According to r2SCAN+D3(BJ), neutral H in an interstitial position (H_i) in Hf4C3S [R-3m] (32-atom simulation cell, with respect to the elemental phases) has an E_f of 1.24 eV.
According to PET-OMAD-S (machine-learned potential), In4GaAlN3As3 [Cm] has a polycrystalline shear modulus in the Voigt-Reuss-Hill approximation of 28.01 GPa, a Young's modulus (Voigt–Reuss–Hill average) of 75.47 GPa, a maximum zone-centre vibrational frequency of the computational cell of 553.3 cm-1, a mixing energy relative to Ga5AlN3As3 and In5AlN3As3 in the P31m structure of -35.54 meV/atom, an isotropic Poisson ratio (VRH) of 0.347 and a Vickers hardness predicted by an empirical model of 4.230 GPa.
At the DFT-r2SCAN level, the (100) surface of Hf4CN [I41md] (7.5 Å film) shows a surface energy γ of 2.43 J m-2.
At the HSE12s level, Ge substituting for Si (site 2 of 2) in Ti5Si4 [P41212] (1 in 16) shows a density of states N(E) averaged over approximately EF ± 0.4 eV of 0.460 states/eV per atom.
At the r2SCAN+rVV10+SOC level, a neutral Cu interstitial in Ga8Te3Se5 [Pm] (32-atom cell, from the pure elements) (remark: doubtful: it includes the strain energy of another functional's geometry) shows an E_f of 1.84 eV.
According to PBEsol+DMFT, Os incorporated on the Fe sublattice (OsFe) (site 3 of 4) in Fe13Si3 [Pm-3m] (1/26 substitution) has a largest screened d-shell local moment in the paramagnetic phase of 2.208 μ_B and a max. instantaneous d moment of 2.526 μ_B.
According to r2SCAN+SOC, the (11-20) surface of WMoAl2N4 [P3m1] (4.5 Å film) (remark: doubtful: it includes the strain energy of another functional's geometry) has a surface energy γ of 1.81 J m-2.
At the DFT-HSE06 level, a neutral Si vacancy (VSi) (site 4 of 9) in Sn2Ge5Si9 [P1] (32-atom host supercell) shows a computed highest occupied to lowest unoccupied eigenvalue gap of 0.000 eV.
According to SCAN, a neutral Zr vacancy (VZr) in HfZrCGe [P-6m2] (32-atom host supercell) has a density of states N(E) averaged over approximately EF ± 0.4 eV of 0.297 states/eV per atom.
At the MN15 level, Te incorporated on the S sublattice (TeS) (site 2 of 5) in ZrSn2S5Se [Cm] (1/15 substitution) shows a computed widest band gap in the vicinity of the Fermi level of 2.469 eV and a computed highest occupied to lowest unoccupied eigenvalue gap of 2.469 eV.
At the DFT-HSE06 level, vanadium incorporated on the Si sublattice in C54-TiSi2 (1/24 substitution) shows a density of states N(E) averaged over approximately EF ± 0.4 eV of 0.335 states/eV per atom.
According to AM05, neutral N in an interstitial position (N_i) in Zr2Ta4C5Si [Pm] (24-atom host supercell) has a density of states N(E) averaged over approximately EF ± 0.4 eV of 0.323 states/eV per atom.